Ge2SSe, neutral Se vacancy in a sheet, 32-atom cell, from the pure elements | PET-OMAD-S (machine-learned potential) | formation energy 2.03 eV
La2Pd3Zn6 (P31m), neutral La vacancy, 33-atom cell, from the pure elements | r2SCAN meta-GGA | formation energy 3.60 eV
Cd7ZnSe5Te3 (P3m1), neutral Te-site vacancy (VTe) (site 3 of 3), 48 atoms per supercell, pure elements as reference | r2SCAN+D3(BJ) (remark: doubtful: it includes the strain energy of another functional's geometry) | formation energy 2.61 eV
Na2AgAsS4 (I-4), neutral S-on-Ag antisite, 32-atom cell, from the pure elements | r2SCAN meta-GGA | formation energy 1.38 eV
SrMg11Ni (C2/m), neutral Ni-site vacancy (VNi), 52 atoms per supercell, pure elements as reference | SevenNet-l3i5 (machine-learned potential) | formation energy 0.70 eV
K3Mn2O8 (R-3m), neutral Mn vacancy, 26-atom cell, from the pure elements | DFT (PBEsol) | formation energy 13.20 eV
Ge3Si13 (C2), neutral Si-site vacancy (VSi) (site 4 of 7), supercell size: 48 atoms, chemical potential limit: Ge-rich | SevenNet-0 (machine-learned potential) | formation energy 2.25 eV
VW3Se8 (Pmm2), neutral W-site vacancy (v_W) (site 1 of 3), 24 atoms per supercell, pure elements as reference | rev-vdW-DF2 | formation energy 3.34 eV
HfSi2O6 (C2/c), neutral antisite Si on the Hf sublattice (SiHf), 36 atoms per supercell, pure elements as reference | r2SCAN+rVV10 | formation energy 4.49 eV
SrAgVTe3 (P21/m), neutral antisite vanadium on the Ag sublattice, 24 atoms per supercell, pure elements as reference | MACE-MPA-0 (machine-learned potential) | formation energy 0.47 eV
HfSnGe2O8 (C2/m), neutral O-site vacancy (VO) (next to 2 Ge and 1 Sn), 36 atoms per supercell, pure elements as reference | r2SCAN+rVV10 (remark: doubtful: it includes the strain energy of another functional's geometry) | formation energy 4.52 eV
Rb5AgSb2 (R-3m), neutral Rb vacancy (next to 8 Rb and 6 Sb), 32-atom cell, from the pure elements | r2SCAN meta-GGA | formation energy 0.91 eV
MoNiAu2 (P4mm), neutral antisite Ni on the Au sublattice (NiAu) (next to 8 Au and 4 Ni), 32 atoms per supercell, pure elements as reference | BEEF-vdW (remark: doubtful: it includes the strain energy of another functional's geometry) | formation energy -0.13 eV
Zr2TiSn (P4/mmm), neutral antisite Ti on the Sn sublattice (TiSn), 32 atoms per supercell, pure elements as reference | r2SCAN meta-GGA | formation energy 1.50 eV
NaC2O2 (P21/c), neutral Na-site vacancy (VNa), 40 atoms per supercell, pure elements as reference | r2SCAN meta-GGA | formation energy 3.88 eV
Y3PtAl3Ge2 (P-62m), neutral O interstitial (O_i), 27 atoms per supercell, pure elements as reference | HSE06 hybrid DFT (remark: doubtful: it includes the strain energy of another functional's geometry) | formation energy -2.89 eV